Relaxed structures from a DFT study of IrCl3 adsorbed on Ir(111) precovered with 9.7 O per nm²

They can include metastable forms and reference structures, such as a clean host or a free molecule. Learned potentials proposed many of the starting structures, and made any amorphous part.

A slab (Cl3Ir97O10), relaxed in rev-vdW-DF2 with the first 64 atoms held:
110
Lattice="10.9144 0 0 -5.4572 9.4522 0 0 0 30" pbc="T T F"
Ir 1.364 0.788 6
Ir 4.093 0.788 6
Ir 6.822 0.788 6
Ir 9.55 0.788 6
Ir 0 3.151 6
Ir 2.729 3.151 6
Ir 5.457 3.151 6
Ir 8.186 3.151 6
Ir -1.364 5.514 6
Ir 1.364 5.514 6
Ir 4.093 5.514 6
Ir 6.822 5.514 6
Ir -2.729 7.877 6
Ir 0 7.877 6
Ir 2.729 7.877 6
Ir 5.457 7.877 6
Ir 0 0 8.228
Ir 2.729 0 8.228
Ir 5.457 0 8.228
Ir 8.186 0 8.228
Ir -1.364 2.363 8.228
Ir 1.364 2.363 8.228
Ir 4.093 2.363 8.228
Ir 6.822 2.363 8.228
Ir -2.729 4.726 8.228
Ir 0 4.726 8.228
Ir 2.729 4.726 8.228
Ir 5.457 4.726 8.228
Ir -4.093 7.089 8.228
Ir -1.364 7.089 8.228
Ir 1.364 7.089 8.228
Ir 4.093 7.089 8.228
Ir 0 1.575 10.456
Ir 2.729 1.575 10.456
Ir 5.457 1.575 10.456
Ir 8.186 1.575 10.456
Ir -1.364 3.938 10.456
Ir 1.364 3.938 10.456
Ir 4.093 3.938 10.456
Ir 6.822 3.938 10.456
Ir -2.729 6.301 10.456
Ir 0 6.301 10.456
Ir 2.729 6.301 10.456
Ir 5.457 6.301 10.456
Ir -4.093 8.665 10.456
Ir -1.364 8.665 10.456
Ir 1.364 8.665 10.456
Ir 4.093 8.665 10.456
Ir 1.364 0.788 12.684
Ir 4.093 0.788 12.684
Ir 6.822 0.788 12.684
Ir 9.55 0.788 12.684
Ir 0 3.151 12.684
Ir 2.729 3.151 12.684
Ir 5.457 3.151 12.684
Ir 8.186 3.151 12.684
Ir -1.364 5.514 12.684
Ir 1.364 5.514 12.684
Ir 4.093 5.514 12.684
Ir 6.822 5.514 12.684
Ir -2.729 7.877 12.684
Ir 0 7.877 12.684
Ir 2.729 7.877 12.684
Ir 5.457 7.877 12.684
Ir -0.001 0.001 14.917
Ir -1.358 2.369 14.915
Ir 1.387 2.377 14.896
Ir 4.09 2.353 14.92
Ir 6.807 2.372 14.943
Ir -2.715 4.724 14.906
Ir 0.001 4.741 14.879
Ir 2.727 4.727 14.924
Ir 5.464 4.733 14.919
Ir -4.076 7.09 14.905
Ir -1.363 7.088 14.941
Ir 1.352 7.081 14.879
Ir 4.092 7.063 14.896
Ir -2.721 9.437 14.905
Ir 0.008 9.442 14.906
Ir 2.726 9.444 14.915
Ir -0.038 1.561 17.115
Ir 2.732 1.65 17.138
Ir 8.199 1.568 17.111
Ir -1.385 3.883 17.148
Ir 4.079 3.946 17.125
Ir 5.395 6.26 17.138
Ir 1.402 8.711 17.148
Ir 4.086 8.704 17.114
Ir 5.529 1.644 17.205
Ir 6.799 3.844 17.204
Ir 1.405 3.903 17.156
Ir -2.728 6.233 17.192
Ir 2.78 6.284 17.157
Ir -4.09 8.663 17.189
Ir -1.304 8.699 17.192
Ir 0.044 6.277 17.263
O 1.343 0.843 18.419
O 4.112 0.875 18.427
O -0.02 3.097 18.428
O 6.756 5.455 18.428
O -2.71 7.867 18.402
O 2.765 7.921 18.429
O 5.399 7.867 18.419
O -1.392 5.405 18.466
O 1.475 5.45 18.465
O 0.08 7.956 18.467
Cl 8.173 1.579 19.497
Ir 6.173 2.739 19.487
Cl 4.172 3.887 19.507
Cl 6.224 2.711 21.736

A slab (Cl3Ir97O10), relaxed in rev-vdW-DF2 with the first 64 atoms held:
110
Lattice="10.9144 0 0 -5.4572 9.4522 0 0 0 30" pbc="T T F"
Ir 1.364 0.788 6
Ir 4.093 0.788 6
Ir 6.822 0.788 6
Ir 9.55 0.788 6
Ir 0 3.151 6
Ir 2.729 3.151 6
Ir 5.457 3.151 6
Ir 8.186 3.151 6
Ir -1.364 5.514 6
Ir 1.364 5.514 6
Ir 4.093 5.514 6
Ir 6.822 5.514 6
Ir -2.729 7.877 6
Ir 0 7.877 6
Ir 2.729 7.877 6
Ir 5.457 7.877 6
Ir 0 0 8.228
Ir 2.729 0 8.228
Ir 5.457 0 8.228
Ir 8.186 0 8.228
Ir -1.364 2.363 8.228
Ir 1.364 2.363 8.228
Ir 4.093 2.363 8.228
Ir 6.822 2.363 8.228
Ir -2.729 4.726 8.228
Ir 0 4.726 8.228
Ir 2.729 4.726 8.228
Ir 5.457 4.726 8.228
Ir -4.093 7.089 8.228
Ir -1.364 7.089 8.228
Ir 1.364 7.089 8.228
Ir 4.093 7.089 8.228
Ir 0 1.575 10.456
Ir 2.729 1.575 10.456
Ir 5.457 1.575 10.456
Ir 8.186 1.575 10.456
Ir -1.364 3.938 10.456
Ir 1.364 3.938 10.456
Ir 4.093 3.938 10.456
Ir 6.822 3.938 10.456
Ir -2.729 6.301 10.456
Ir 0 6.301 10.456
Ir 2.729 6.301 10.456
Ir 5.457 6.301 10.456
Ir -4.093 8.665 10.456
Ir -1.364 8.665 10.456
Ir 1.364 8.665 10.456
Ir 4.093 8.665 10.456
Ir 1.364 0.788 12.684
Ir 4.093 0.788 12.684
Ir 6.822 0.788 12.684
Ir 9.55 0.788 12.684
Ir 0 3.151 12.684
Ir 2.729 3.151 12.684
Ir 5.457 3.151 12.684
Ir 8.186 3.151 12.684
Ir -1.364 5.514 12.684
Ir 1.364 5.514 12.684
Ir 4.093 5.514 12.684
Ir 6.822 5.514 12.684
Ir -2.729 7.877 12.684
Ir 0 7.877 12.684
Ir 2.729 7.877 12.684
Ir 5.457 7.877 12.684
Ir 10.913 0.001 14.918
Ir -1.36 2.37 14.915
Ir 1.386 2.377 14.896
Ir 4.089 2.353 14.919
Ir 6.806 2.372 14.943
Ir -2.716 4.724 14.906
Ir 0 4.741 14.879
Ir 2.727 4.727 14.924
Ir 5.463 4.734 14.919
Ir -4.077 7.091 14.905
Ir -1.363 7.088 14.941
Ir 1.351 7.082 14.879
Ir 4.091 7.064 14.896
Ir -2.722 9.438 14.905
Ir 0.007 9.442 14.906
Ir 2.725 9.445 14.915
Ir -0.039 1.562 17.115
Ir 8.198 1.569 17.111
Ir 2.732 1.651 17.138
Ir -1.386 3.884 17.148
Ir 4.078 3.947 17.125
Ir 5.393 6.261 17.138
Ir 1.401 8.711 17.148
Ir 4.085 8.705 17.115
Ir 5.527 1.644 17.204
Ir 6.797 3.843 17.204
Ir 1.404 3.904 17.156
Ir -2.73 6.234 17.192
Ir 2.778 6.284 17.156
Ir -4.091 8.663 17.189
Ir -1.306 8.699 17.192
Ir 0.043 6.277 17.263
O 1.342 0.844 18.419
O 4.111 0.875 18.428
O -0.021 3.098 18.428
O 6.755 5.454 18.428
O -2.712 7.867 18.403
O 2.764 7.921 18.428
O 5.397 7.867 18.419
O -1.394 5.405 18.466
O 1.474 5.45 18.465
O 0.079 7.956 18.466
Cl 8.174 1.582 19.498
Ir 6.171 2.738 19.487
Cl 4.173 3.891 19.507
Cl 6.22 2.708 21.736

A slab (Cl3Ir97O10), relaxed in rev-vdW-DF2 with the first 64 atoms held:
110
Lattice="10.9144 0 0 -5.4572 9.4522 0 0 0 30" pbc="T T F"
Ir 1.364 0.788 6
Ir 4.093 0.788 6
Ir 6.822 0.788 6
Ir 9.55 0.788 6
Ir 0 3.151 6
Ir 2.729 3.151 6
Ir 5.457 3.151 6
Ir 8.186 3.151 6
Ir -1.364 5.514 6
Ir 1.364 5.514 6
Ir 4.093 5.514 6
Ir 6.822 5.514 6
Ir -2.729 7.877 6
Ir 0 7.877 6
Ir 2.729 7.877 6
Ir 5.457 7.877 6
Ir 0 0 8.228
Ir 2.729 0 8.228
Ir 5.457 0 8.228
Ir 8.186 0 8.228
Ir -1.364 2.363 8.228
Ir 1.364 2.363 8.228
Ir 4.093 2.363 8.228
Ir 6.822 2.363 8.228
Ir -2.729 4.726 8.228
Ir 0 4.726 8.228
Ir 2.729 4.726 8.228
Ir 5.457 4.726 8.228
Ir -4.093 7.089 8.228
Ir -1.364 7.089 8.228
Ir 1.364 7.089 8.228
Ir 4.093 7.089 8.228
Ir 0 1.575 10.456
Ir 2.729 1.575 10.456
Ir 5.457 1.575 10.456
Ir 8.186 1.575 10.456
Ir -1.364 3.938 10.456
Ir 1.364 3.938 10.456
Ir 4.093 3.938 10.456
Ir 6.822 3.938 10.456
Ir -2.729 6.301 10.456
Ir 0 6.301 10.456
Ir 2.729 6.301 10.456
Ir 5.457 6.301 10.456
Ir -4.093 8.665 10.456
Ir -1.364 8.665 10.456
Ir 1.364 8.665 10.456
Ir 4.093 8.665 10.456
Ir 1.364 0.788 12.684
Ir 4.093 0.788 12.684
Ir 6.822 0.788 12.684
Ir 9.55 0.788 12.684
Ir 0 3.151 12.684
Ir 2.729 3.151 12.684
Ir 5.457 3.151 12.684
Ir 8.186 3.151 12.684
Ir -1.364 5.514 12.684
Ir 1.364 5.514 12.684
Ir 4.093 5.514 12.684
Ir 6.822 5.514 12.684
Ir -2.729 7.877 12.684
Ir 0 7.877 12.684
Ir 2.729 7.877 12.684
Ir 5.457 7.877 12.684
Ir 8.186 0.005 14.936
Ir 9.53 2.347 14.894
Ir 1.329 2.388 14.863
Ir 4.116 2.37 14.888
Ir 6.789 2.373 14.94
Ir -2.734 4.739 14.853
Ir -0.011 4.716 14.909
Ir 2.726 4.744 14.892
Ir 1.378 7.097 14.905
Ir 4.096 7.072 14.918
Ir 6.815 7.085 14.892
Ir -2.731 9.433 14.907
Ir 0.022 9.438 14.902
Ir 5.436 9.446 14.916
Ir 5.45 4.722 14.977
Ir -1.352 7.101 14.956
Ir 2.67 1.573 16.916
Ir -0.025 1.587 17.13
Ir 8.259 1.601 17.147
Ir -1.372 3.927 17.095
Ir 1.301 3.873 17.144
Ir -2.688 6.346 17.112
Ir 5.393 1.598 17.226
Ir 4.114 3.826 17.172
Ir 6.826 3.917 17.217
Ir -0.079 6.149 17.154
Ir 5.53 6.335 17.245
Ir 1.394 8.628 17.212
Ir -1.44 8.708 17.205
Ir 4.113 8.729 17.162
Ir -4.031 8.769 17.186
Ir 2.735 6.261 17.256
O -0.074 7.758 18.343
O 6.848 0.847 18.392
O 4.142 5.389 18.429
O 5.526 7.997 18.442
O 2.652 2.997 18.537
O 8.282 3.172 18.471
O 1.279 5.404 18.463
O 6.967 5.554 18.467
O 2.799 7.913 18.488
O 4.328 0.545 18.806
Ir 2.463 1.01 19.377
Cl 0.167 1.579 19.561
Cl -3.139 8.489 20.49
Cl 3.134 2.117 21.262

A slab (Cl3Ir97O10), relaxed in rev-vdW-DF2 with the first 64 atoms held:
110
Lattice="10.9144 0 0 -5.4572 9.4522 0 0 0 30" pbc="T T F"
Ir 1.364 0.788 6
Ir 4.093 0.788 6
Ir 6.822 0.788 6
Ir 9.55 0.788 6
Ir 0 3.151 6
Ir 2.729 3.151 6
Ir 5.457 3.151 6
Ir 8.186 3.151 6
Ir -1.364 5.514 6
Ir 1.364 5.514 6
Ir 4.093 5.514 6
Ir 6.822 5.514 6
Ir -2.729 7.877 6
Ir 0 7.877 6
Ir 2.729 7.877 6
Ir 5.457 7.877 6
Ir 0 0 8.228
Ir 2.729 0 8.228
Ir 5.457 0 8.228
Ir 8.186 0 8.228
Ir -1.364 2.363 8.228
Ir 1.364 2.363 8.228
Ir 4.093 2.363 8.228
Ir 6.822 2.363 8.228
Ir -2.729 4.726 8.228
Ir 0 4.726 8.228
Ir 2.729 4.726 8.228
Ir 5.457 4.726 8.228
Ir -4.093 7.089 8.228
Ir -1.364 7.089 8.228
Ir 1.364 7.089 8.228
Ir 4.093 7.089 8.228
Ir 0 1.575 10.456
Ir 2.729 1.575 10.456
Ir 5.457 1.575 10.456
Ir 8.186 1.575 10.456
Ir -1.364 3.938 10.456
Ir 1.364 3.938 10.456
Ir 4.093 3.938 10.456
Ir 6.822 3.938 10.456
Ir -2.729 6.301 10.456
Ir 0 6.301 10.456
Ir 2.729 6.301 10.456
Ir 5.457 6.301 10.456
Ir -4.093 8.665 10.456
Ir -1.364 8.665 10.456
Ir 1.364 8.665 10.456
Ir 4.093 8.665 10.456
Ir 1.364 0.788 12.684
Ir 4.093 0.788 12.684
Ir 6.822 0.788 12.684
Ir 9.55 0.788 12.684
Ir 0 3.151 12.684
Ir 2.729 3.151 12.684
Ir 5.457 3.151 12.684
Ir 8.186 3.151 12.684
Ir -1.364 5.514 12.684
Ir 1.364 5.514 12.684
Ir 4.093 5.514 12.684
Ir 6.822 5.514 12.684
Ir -2.729 7.877 12.684
Ir 0 7.877 12.684
Ir 2.729 7.877 12.684
Ir 5.457 7.877 12.684
Ir -0.001 9.422 14.849
Ir 0 0.015 14.881
Ir -1.349 2.37 14.897
Ir 4.077 2.378 14.887
Ir 6.835 2.364 14.915
Ir 0.001 4.717 14.894
Ir 2.743 4.696 14.937
Ir 5.466 4.749 14.913
Ir 8.182 4.709 14.914
Ir -4.081 7.082 14.932
Ir -1.348 7.092 14.906
Ir 1.37 7.069 14.905
Ir 4.078 7.093 14.914
Ir -2.742 9.436 14.909
Ir 2.741 9.437 14.91
Ir 1.378 2.352 14.978
Ir 5.489 1.516 16.919
Ir -1.437 3.922 17.137
Ir -0.002 6.337 17.148
Ir 5.5 6.339 17.131
Ir 2.676 6.35 17.142
Ir 1.377 8.645 17.129
Ir -1.339 8.668 17.139
Ir 8.06 1.544 17.194
Ir 2.822 1.639 17.179
Ir 1.405 3.941 17.22
Ir 4.121 3.866 17.226
Ir 6.793 3.891 17.211
Ir -2.734 6.335 17.173
Ir -4.099 8.631 17.153
Ir 4.041 8.637 17.175
Ir -0.062 1.615 17.251
O 1.441 0.782 18.378
O 4.085 5.537 18.356
O 9.427 0.772 18.456
O -0.04 3.231 18.473
O 8.142 4.765 18.457
O 1.348 5.56 18.478
O -1.373 7.124 18.471
O 5.477 7.857 18.481
O 4.195 0.797 18.57
O 5.554 3.518 18.817
Ir 6.046 1.638 19.378
Cl 1.226 8.812 19.553
Cl 7.833 2.439 20.52
Cl 4.727 1.727 21.244

A slab (Cl3Ir97O10), relaxed in rev-vdW-DF2 with the first 64 atoms held:
110
Lattice="10.9144 0 0 -5.4572 9.4522 0 0 0 30" pbc="T T F"
Ir 1.364 0.788 6
Ir 4.093 0.788 6
Ir 6.822 0.788 6
Ir 9.55 0.788 6
Ir 0 3.151 6
Ir 2.729 3.151 6
Ir 5.457 3.151 6
Ir 8.186 3.151 6
Ir -1.364 5.514 6
Ir 1.364 5.514 6
Ir 4.093 5.514 6
Ir 6.822 5.514 6
Ir -2.729 7.877 6
Ir 0 7.877 6
Ir 2.729 7.877 6
Ir 5.457 7.877 6
Ir 0 0 8.228
Ir 2.729 0 8.228
Ir 5.457 0 8.228
Ir 8.186 0 8.228
Ir -1.364 2.363 8.228
Ir 1.364 2.363 8.228
Ir 4.093 2.363 8.228
Ir 6.822 2.363 8.228
Ir -2.729 4.726 8.228
Ir 0 4.726 8.228
Ir 2.729 4.726 8.228
Ir 5.457 4.726 8.228
Ir -4.093 7.089 8.228
Ir -1.364 7.089 8.228
Ir 1.364 7.089 8.228
Ir 4.093 7.089 8.228
Ir 0 1.575 10.456
Ir 2.729 1.575 10.456
Ir 5.457 1.575 10.456
Ir 8.186 1.575 10.456
Ir -1.364 3.938 10.456
Ir 1.364 3.938 10.456
Ir 4.093 3.938 10.456
Ir 6.822 3.938 10.456
Ir -2.729 6.301 10.456
Ir 0 6.301 10.456
Ir 2.729 6.301 10.456
Ir 5.457 6.301 10.456
Ir -4.093 8.665 10.456
Ir -1.364 8.665 10.456
Ir 1.364 8.665 10.456
Ir 4.093 8.665 10.456
Ir 1.364 0.788 12.684
Ir 4.093 0.788 12.684
Ir 6.822 0.788 12.684
Ir 9.55 0.788 12.684
Ir 0 3.151 12.684
Ir 2.729 3.151 12.684
Ir 5.457 3.151 12.684
Ir 8.186 3.151 12.684
Ir -1.364 5.514 12.684
Ir 1.364 5.514 12.684
Ir 4.093 5.514 12.684
Ir 6.822 5.514 12.684
Ir -2.729 7.877 12.684
Ir 0 7.877 12.684
Ir 2.729 7.877 12.684
Ir 5.457 7.877 12.684
Ir 0.001 0.015 14.884
Ir 5.465 0.022 14.888
Ir 6.803 2.349 14.94
Ir -1.348 2.377 14.909
Ir 1.373 2.366 14.941
Ir -2.722 4.714 14.89
Ir 0.014 4.739 14.89
Ir 2.737 4.707 14.919
Ir 5.459 4.705 14.92
Ir -4.068 7.095 14.895
Ir -1.342 7.109 14.909
Ir 1.364 7.096 14.89
Ir 4.085 7.087 14.895
Ir -2.725 9.444 14.906
Ir 2.73 9.437 14.908
Ir 4.084 2.361 14.96
Ir 5.493 6.286 17.033
Ir 2.721 1.451 17.147
Ir 8.176 1.554 17.062
Ir -1.408 3.941 17.126
Ir 6.875 3.937 17.108
Ir -2.74 6.285 17.081
Ir 2.775 6.32 17.095
Ir 1.406 8.712 17.143
Ir -0.018 1.531 17.229
Ir 1.317 4.022 17.17
Ir 4.229 4.035 17.218
Ir 0.026 6.346 17.226
Ir -4.063 8.549 17.185
Ir -1.354 8.618 17.174
Ir 4.033 8.578 17.183
Ir 5.588 1.645 17.311
O 2.75 3.116 18.238
O 9.461 0.744 18.437
O 4.139 0.757 18.416
O -0.076 3.176 18.441
O 1.364 0.661 18.464
O -1.505 5.519 18.452
O 1.493 5.6 18.467
O 5.452 7.744 18.455
O 0.065 7.954 18.456
O 7.311 3.448 18.997
Cl 4.714 4.423 19.573
Ir 5.998 2.443 19.862
Cl 7.178 0.562 20.244
Cl 4.676 2.034 21.639

A slab (Cl3Ir97O10), relaxed in rev-vdW-DF2 with the first 64 atoms held:
110
Lattice="10.9144 0 0 -5.4572 9.4522 0 0 0 30" pbc="T T F"
Ir 1.364 0.788 6
Ir 4.093 0.788 6
Ir 6.822 0.788 6
Ir 9.55 0.788 6
Ir 0 3.151 6
Ir 2.729 3.151 6
Ir 5.457 3.151 6
Ir 8.186 3.151 6
Ir -1.364 5.514 6
Ir 1.364 5.514 6
Ir 4.093 5.514 6
Ir 6.822 5.514 6
Ir -2.729 7.877 6
Ir 0 7.877 6
Ir 2.729 7.877 6
Ir 5.457 7.877 6
Ir 0 0 8.228
Ir 2.729 0 8.228
Ir 5.457 0 8.228
Ir 8.186 0 8.228
Ir -1.364 2.363 8.228
Ir 1.364 2.363 8.228
Ir 4.093 2.363 8.228
Ir 6.822 2.363 8.228
Ir -2.729 4.726 8.228
Ir 0 4.726 8.228
Ir 2.729 4.726 8.228
Ir 5.457 4.726 8.228
Ir -4.093 7.089 8.228
Ir -1.364 7.089 8.228
Ir 1.364 7.089 8.228
Ir 4.093 7.089 8.228
Ir 0 1.575 10.456
Ir 2.729 1.575 10.456
Ir 5.457 1.575 10.456
Ir 8.186 1.575 10.456
Ir -1.364 3.938 10.456
Ir 1.364 3.938 10.456
Ir 4.093 3.938 10.456
Ir 6.822 3.938 10.456
Ir -2.729 6.301 10.456
Ir 0 6.301 10.456
Ir 2.729 6.301 10.456
Ir 5.457 6.301 10.456
Ir -4.093 8.664 10.456
Ir -1.364 8.664 10.456
Ir 1.364 8.664 10.456
Ir 4.093 8.664 10.456
Ir 1.364 0.788 12.684
Ir 4.093 0.788 12.684
Ir 6.822 0.788 12.684
Ir 9.55 0.788 12.684
Ir 0 3.151 12.684
Ir 2.729 3.151 12.684
Ir 5.457 3.151 12.684
Ir 8.186 3.151 12.684
Ir -1.364 5.514 12.684
Ir 1.364 5.514 12.684
Ir 4.093 5.514 12.684
Ir 6.822 5.514 12.684
Ir -2.729 7.877 12.684
Ir 0 7.877 12.684
Ir 2.729 7.877 12.684
Ir 5.457 7.877 12.684
Ir 0.009 0.005 14.847
Ir 2.733 4.726 14.849
Ir 6.82 2.347 14.909
Ir 1.368 2.361 14.923
Ir 4.115 2.371 14.915
Ir 9.531 2.373 14.927
Ir -2.724 4.733 14.915
Ir -0.001 4.715 14.932
Ir 5.456 4.727 14.909
Ir -1.359 7.08 14.93
Ir 1.384 7.097 14.908
Ir 4.087 7.104 14.906
Ir 6.835 7.063 14.912
Ir -2.724 9.442 14.914
Ir 0.001 9.45 14.856
Ir 2.735 9.445 14.931
Ir 0.037 1.576 17.111
Ir 1.35 3.897 17.144
Ir 6.752 3.961 17.097
Ir -0.008 6.274 17.111
Ir 5.52 6.268 17.139
Ir -4.074 8.658 17.089
Ir 2.648 1.495 17.152
Ir 8.197 1.542 17.199
Ir 5.452 1.588 17.198
Ir 4.146 3.913 17.186
Ir -2.728 6.289 17.186
Ir 2.792 6.342 17.186
Ir -1.408 8.636 17.154
Ir 1.4 8.611 17.207
Ir 4.108 8.644 17.194
Ir -1.274 3.972 17.287
O 4.036 0.768 18.438
O 2.733 3.1 18.404
O 8.077 3.212 18.355
O 1.393 5.505 18.394
O -0.05 7.822 18.423
O 5.563 7.869 18.43
O 6.808 0.755 18.467
O 9.67 0.815 18.456
O 4.166 5.501 18.465
O -2.719 6.231 19.064
Cl -0.749 4.27 19.753
Ir -2.644 5.342 20.638
Cl 6.584 6.494 21.572
Cl 8.273 3.854 22.267

A slab (Ir96O10), relaxed in rev-vdW-DF2 with the first 64 atoms held:
106
Lattice="10.9144 0 0 -5.4572 9.4522 0 0 0 30" pbc="T T F"
Ir 1.364 0.788 6
Ir 4.093 0.788 6
Ir 6.822 0.788 6
Ir 9.55 0.788 6
Ir 0 3.151 6
Ir 2.729 3.151 6
Ir 5.457 3.151 6
Ir 8.186 3.151 6
Ir -1.364 5.514 6
Ir 1.364 5.514 6
Ir 4.093 5.514 6
Ir 6.822 5.514 6
Ir -2.729 7.877 6
Ir 0 7.877 6
Ir 2.729 7.877 6
Ir 5.457 7.877 6
Ir 0 0 8.228
Ir 2.729 0 8.228
Ir 5.457 0 8.228
Ir 8.186 0 8.228
Ir -1.364 2.363 8.228
Ir 1.364 2.363 8.228
Ir 4.093 2.363 8.228
Ir 6.822 2.363 8.228
Ir -2.729 4.726 8.228
Ir 0 4.726 8.228
Ir 2.729 4.726 8.228
Ir 5.457 4.726 8.228
Ir -4.093 7.089 8.228
Ir -1.364 7.089 8.228
Ir 1.364 7.089 8.228
Ir 4.093 7.089 8.228
Ir 0 1.575 10.456
Ir 2.729 1.575 10.456
Ir 5.457 1.575 10.456
Ir 8.186 1.575 10.456
Ir -1.364 3.938 10.456
Ir 1.364 3.938 10.456
Ir 4.093 3.938 10.456
Ir 6.822 3.938 10.456
Ir -2.729 6.301 10.456
Ir 0 6.301 10.456
Ir 2.729 6.301 10.456
Ir 5.457 6.301 10.456
Ir -4.093 8.665 10.456
Ir -1.364 8.665 10.456
Ir 1.364 8.665 10.456
Ir 4.093 8.665 10.456
Ir 1.364 0.788 12.684
Ir 4.093 0.788 12.684
Ir 6.822 0.788 12.684
Ir 9.55 0.788 12.684
Ir 0 3.151 12.684
Ir 2.729 3.151 12.684
Ir 5.457 3.151 12.684
Ir 8.186 3.151 12.684
Ir -1.364 5.514 12.684
Ir 1.364 5.514 12.684
Ir 4.093 5.514 12.684
Ir 6.822 5.514 12.684
Ir -2.729 7.877 12.684
Ir 0 7.877 12.684
Ir 2.729 7.877 12.684
Ir 5.457 7.877 12.684
Ir -0.001 0 14.932
Ir -1.348 2.372 14.907
Ir 1.387 2.372 14.912
Ir 4.082 2.355 14.878
Ir 6.805 2.372 14.892
Ir -2.71 4.729 14.907
Ir -0.001 4.743 14.892
Ir 2.714 4.735 14.914
Ir 5.459 4.74 14.877
Ir -4.077 7.095 14.911
Ir 1.349 7.081 14.892
Ir 4.097 7.065 14.912
Ir -2.726 9.435 14.911
Ir 0.006 9.434 14.907
Ir 2.729 9.433 14.907
Ir -1.366 7.09 14.963
Ir 8.136 1.604 17.042
Ir -0.072 1.572 17.137
Ir 5.501 1.653 17.107
Ir 4.099 3.935 17.061
Ir 6.776 3.861 17.107
Ir 4.06 8.728 17.137
Ir 2.789 1.672 17.157
Ir -1.405 3.857 17.179
Ir 1.419 3.898 17.179
Ir -2.752 6.223 17.218
Ir 5.404 6.2 17.157
Ir 2.791 6.274 17.179
Ir -4.083 8.659 17.182
Ir -1.308 8.723 17.218
Ir 1.414 8.741 17.179
Ir 0.049 6.273 17.263
O 1.357 0.852 18.388
O -0.01 3.101 18.448
O -2.719 7.871 18.418
O 2.766 7.91 18.448
O 5.398 7.85 18.387
O 4.194 0.935 18.464
O -1.395 5.4 18.464
O 6.745 5.352 18.464
O 1.474 5.45 18.476
O 0.083 7.961 18.464
